## W₃Re in P4/mmm
PET-OMat-S (machine-learned potential) results
B0: 302 GPa

## GeZrN₂ in P4/mmm
DFT (PBEsol) results
B0: 199 GPa